Calculated properties

* Ga2O3 with an amorphous structure, Ga atom (bonded to 4 O; 3.96 Å from the defect) at an O vacancy (charge 0; the missing O was bonded to 3 Ga; nearest metals Ga at 1.6 Å, Ga at 1.6 Å, Ga at 2.7 Å, Ga at 3.1 Å and Ga at 3.6 Å): r²SCAN (remark: such values missed their lab check; a learned potential made the glass) C_Q(⁷¹Ga) -24.6 MHz, EFG tensor asymmetry 0.76
* amorphous Ga-Zn oxide (Ga:Zn = 5:1), Ga atom (bonded to 4 O; 3.90 Å from the defect) at an O vacancy holding one H (charge -1; as H on metal; the missing O was bonded to 3 Ga; nearest metals Ga at 1.5 Å, Ga at 1.5 Å, Ga at 1.8 Å, Ga at 3.3 Å and Ga at 3.5 Å): r²SCAN (remark: such values missed their lab check; a learned potential made the glass; metals trap two of the electrons) C_Q(⁷¹Ga) -13.0 MHz, EFG tensor asymmetry 0.55
* amorphous In-Ga oxide (In:Ga = 1:5), Ga atom (bonded to 4 O and 1 H; to 5 O without the defect; 1.85 Å from the defect) at an O vacancy holding two H (charge 0; as two H on metals; the missing O was bonded to 3 Ga; nearest metals Ga at 1.9 Å, Ga at 1.9 Å, Ga at 2.1 Å, Ga at 3.1 Å and Ga at 3.6 Å): LAK on r²SCAN geometries (remark: such values missed their lab check; a learned potential made the glass) C_Q(⁷¹Ga) -29.2 MHz
* amorphous gallium-zinc oxide (2:1 Ga:Zn), Ga atom (bonded to 5 O; to 4 O without the defect; 3.88 Å from the defect) at interstitial H (charge -1; as a hydroxyl; nearest metals Ga at 2.5 Å, Zn at 2.5 Å, Zn at 2.5 Å, Zn at 2.6 Å and Ga at 2.7 Å): LAK on r²SCAN geometries (remark: such values missed their lab check; a learned potential made the glass; metals trap two of the electrons; includes a lasting rearrangement of the glass) C_Q(⁷¹Ga) 20.1 MHz